Computed values

Crystal, Method, Remark, Segregation energy from the energetically most favorable site in bulk rhodium (negative if exothermic) [eV]
F diffusion along the Σ5 (210)[001] symmetric tilt grain boundary in fcc Rh, r2SCAN, this method missed its lab check, -1.37